W5Re2 (space group C2/m) | DFT-PBE | near-Fermi-level density of states (DOS, window half-width ≈ 0.2 eV): 0.727 states/eV per atom
Ta2Si (ditantalum silicide) (space group I4/mcm), (101)-oriented surface, film thickness 9.8 Å | WC | near-Fermi-level density of states (DOS, window half-width ≈ 0.2 eV): 0.842 states/eV per atom
Ru2PtNi2Al5 (space group P4/mmm) | r2SCAN+rVV10 | near-Fermi-level density of states (DOS, window half-width ≈ 0.2 eV): 0.393 states/eV per atom
Zr2Se3Te (space group Cm), sheet, 1 layer | DFT (r2SCAN) (remark: doubtful) | near-Fermi-level density of states (DOS, window half-width ≈ 0.2 eV): 0.080 states/eV per atom
Nb2C (diniobium carbide), film, in (100) orientation,, thickness t ≈ 11 Å | DFT-PBEsol | near-Fermi-level density of states (DOS, window half-width ≈ 0.2 eV): 0.728 states/eV per atom
ThPb (space group R-3m), (11-20)-oriented surface, film thickness 3.5 Å | DFT-PBEsol | near-Fermi-level density of states (DOS, window half-width ≈ 0.2 eV): 0.880 states/eV per atom
MoReS4 (space group C2/m), sheet, 1 layer | PBE+D3(BJ) | near-Fermi-level density of states (DOS, window half-width ≈ 0.2 eV): 0.506 states/eV per atom
FeRu (space group P4/mmm), (110)-oriented surface, film thickness 9.1 Å | DFT-PBE (remark: doubtful) | near-Fermi-level density of states (DOS, window half-width ≈ 0.2 eV): 1.743 states/eV per atom
orthorhombic ruthenium diboride, (100)-oriented surface, film thickness 5.7 Å | DFT-PBE | near-Fermi-level density of states (DOS, window half-width ≈ 0.2 eV): 0.356 states/eV per atom
Nb2W (space group Fmmm), (001)-oriented surface, film thickness 13.7 Å | DFT-PBE | near-Fermi-level density of states (DOS, window half-width ≈ 0.2 eV): 0.911 states/eV per atom
GeSi2C2Sn (space group I-4m2), (100)-oriented surface, film thickness 5.2 Å | DFT-PBEsol (remark: doubtful: the cells may differ in a second way, such as a distortion that only some of them made, so their differences needn't come from the stated change) | near-Fermi-level density of states (DOS, window half-width ≈ 0.2 eV): 0.517 states/eV per atom
AuCuSn2 (space group P-3m1) | DFT-PBE | near-Fermi-level density of states (DOS, window half-width ≈ 0.2 eV): 0.346 states/eV per atom | mean magnitude of the group velocity on the Fermi surface: 10.89 10⁵ m/s | isotropic shear modulus μ (Hill approximation): 26.57 GPa | Hill Young's modulus EH: 71.37 GPa | elastic constant C11: 100.9 GPa | elastic constant C12: 67.37 GPa
NiCuAl3 (space group P3m1), (11-20)-oriented surface, film thickness 6.1 Å | DFT-PBE | near-Fermi-level density of states (DOS, window half-width ≈ 0.2 eV): 0.359 states/eV per atom
LaPtGe (space group I4_1md), (110)-oriented surface, film thickness 6.1 Å | WC | near-Fermi-level density of states (DOS, window half-width ≈ 0.2 eV): 0.716 states/eV per atom
MnSb (manganese antimonide) (space group P6_3/mmc) | vdW-DF2 | near-Fermi-level density of states (DOS, window half-width ≈ 0.2 eV): 0.729 states/eV per atom | mean magnitude of the group velocity on the Fermi surface: 3.791 10⁵ m/s | spin polarization P close to the Fermi level: -26.65 % | largest local spin magnetic moment μ_spin: 3.186 Bohr magnetons; vs observed: ordered moment 3.3 μB (powder, for Mn, 293 K, form factor extrapolated to H = 0, neutron diffraction)
NbWS2Se2 (space group Cm), sheet, 1 layer | DFT-PBEsol | near-Fermi-level density of states (DOS, window half-width ≈ 0.2 eV): 0.543 states/eV per atom